Calculated properties

We ran rev-vdW-DF2 on the loss of one H atom from adsorbed Si₂H₆ to the Mo(110) surface, leaving SiH₃SiH₂* and H*, at a chlorine precoverage of 5.3 atoms per nm² (1.12 nm² surface supercell) (remark: this method missed its lab check on clean surfaces' barriers; an adsorbate has partly split; it may split as it lands) and found that its activation barrier from the adsorbed reactant is 0.05 eV.
When the reaction BO* → B* + O* on Al-terminated Al3Ta(110) is calculated with r2SCAN+rVV10//rev-vdW-DF2 (remark: the same calculation in rev-vdW-DF2 missed its lab check), the activation barrier from the adsorbed reactant is 1.59 eV.
When the reaction Mo((CH3)3CNH)((CH3)3CN)(NH2)* → Mo((CH3)3CN)2(NH2)* + H* on Mo/N-terminated β-Mo2N(001) is calculated with r2SCAN+rVV10//rev-vdW-DF2 (remark: the same calculation in rev-vdW-DF2 missed its lab check; the program warned about an electronic state; the barrier may be too low, as DFT didn't follow the whole path), the activation barrier from the adsorbed reactant is 0.83 eV.
When the reaction Ta(NH2)Cp(CO)* → Ta(NH2)(Cp)* + CO* on N-terminated ε-TaN(10-11) is calculated with r2SCAN+rVV10//rev-vdW-DF2 (remark: the same calculation in rev-vdW-DF2 missed its lab check), the activation barrier from the adsorbed reactant is 1.79 eV.
We ran r2SCAN+rVV10//rev-vdW-DF2 on the reaction Mo(C6H6)* → Mo(cyclo[CCHCHCHCHCH])* + H* on Si-terminated tetragonal MoSi2(112) precovered with 9.7 Si per nm² (1.24 nm² surface supercell) (remark: the same calculation in rev-vdW-DF2 missed its lab check on clean surfaces' barriers; the surface itself rearranges; the layer rearranges into a lower form than its reference; the layer has a lower arrangement that the search missed; the barrier may be far too high, as the path may not begin at the reactant's lowest pose; counts from the reactant's rearranged layer; the top may be too high, as its layer is in a higher form than the reactant's; the barrier may be too low, as DFT didn't follow the whole path) and found that its activation barrier from the adsorbed reactant is 2.39 eV and its reverse activation barrier from the separately adsorbed products is 1.80 eV.
When the surface reaction CHCO_ads → CHC_ads + O_ads on single-crystal Ir(111) is calculated with r2SCAN+rVV10//rev-vdW-DF2 (remark: the same calculation in rev-vdW-DF2 missed its lab check), the activation barrier from the adsorbed reactant is 1.96 eV.
When the reaction Rh(C2H5)F3* → RhF3* + C2H5* on Al/Rh-terminated RhAl(110) is calculated with r2SCAN+rVV10//rev-vdW-DF2 (remark: the same calculation in rev-vdW-DF2 missed its lab check; the top lies below the separated reactants or products), the activation barrier from the adsorbed reactant is 1.25 eV.
We ran rev-vdW-DF2 on SiH₂I₂* dissociation to SiH₂I* + I* over Si-precovered, Si-terminated CoSi₂(111) (16.1 adatoms/nm²) (1.12 nm² surface supercell) (remark: this method missed its lab check on clean surfaces' barriers) and found that its activation barrier from the adsorbed reactant is 0.40 eV, its reverse activation barrier from the separately adsorbed products is 1.48 eV, its energy of the transition state relative to the gas-phase reactant is -0.12 eV and its energy of the transition state less that on the clean surface, both relative to the gas is 0.07 eV.